Crystal	Symmetry	System	Method	Remark	Result
Pt7Ni2	P-31m, trigonal	under 7.5 GPa pressure	HSE06 hybrid DFT	-	atomic volume 14.2 A^3/atom
YV2Ga2	I4/mmm	at 20 GPa	DFT (PBEsol)	-	atomic volume 15.0 A^3/atom
Nb2CSb MAX phase	-	-	MACE-MPA-0 (machine-learned potential)	without LO-TO splitting	highest phonon wavenumber at q = 0 (without LO–TO splitting) 500 cm^-1
LuGaTe3	Cmc2_1, orthorhombic	-	DD-PBE0	-	theoretical Eg^dir 0.982 eV